BLYP+D3(BJ) predicts that CaSrNI [R3m, rhombohedral] has a formation enthalpy of -1.92 eV per atom.

PET-OMat-S (machine-learned potential) gives ordered Mg$_{0.25}$Cd$_{0.75}$S$_{0.25}$Te$_{0.75}$ [Amm2, orthorhombic] a formation enthalpy of -0.59 eV per atom.

GGA-PBEsol predicts that the titanium tungsten vanadium carbide TiWVC$_{3}$ [P3m1, trigonal] has a formation enthalpy of -0.49 eV per atom.

DFT-LDA gives MgScPtRh [F-43m] a formation enthalpy of -0.96 eV per atom.

GGA-PBEsol predicts that LaP$_{2}$O$_{4}$I [P4/mmm, tetragonal] has a formation enthalpy of -1.57 eV per atom.

DFT-LDA predicts that Os$_{2}$Ca$_{2}$SiGeC [Cm, monoclinic] (remark: doubtful: it includes the strain energy of another functional's geometry) has a formation enthalpy of -0.47 eV per atom.

revTPSS gives the vanadium tungsten carbide V$_{4}$WC$_{4}$ [I4/m, tetragonal] (remark: doubtful: it includes the strain energy of another functional's geometry) a formation enthalpy of -0.52 eV per atom.

r²SCAN predicts that the potassium tantalum bismuth oxide K$_{2}$TaBiO$_{6}$ [Fm$\bar{3}$m, cubic] has a formation enthalpy of -2.10 eV per atom.

mBEEF gives AgRb$_{5}$O$_{2}$Te [P4/mmm, tetragonal] a formation enthalpy of -1.15 eV per atom.

r2SCAN+SOC gives AcAlTe2 [P21/m, #11] a formation enthalpy of -1.16 eV per atom.

PET-OMat-S (machine-learned potential) gives the hafnium chromium nitride HfCrN [P4/nmm, tetragonal] a formation enthalpy of -1.15 eV per atom.

GAM gives TaTi$_{2}$W$_{2}$Mo intermetallic [Amm2, orthorhombic] a formation enthalpy of 0.00 eV per atom.

GGA-PBEsol predicts that Cu2Au7 [P-31m] has a formation enthalpy of 0.00 eV per atom.

rVV10 gives ordered TaTe$_{1.25}$Se$_{0.75}$ [Cm, monoclinic] a formation enthalpy of -0.40 eV per atom.

GGA-PBEsol predicts that the vanadium tantalum carbide VTaC [R3m, rhombohedral] has a formation enthalpy of -0.47 eV per atom.

r2SCAN+D3(BJ) predicts that Ba2InO3F [P4/nmm] has a formation enthalpy of -2.86 eV per atom.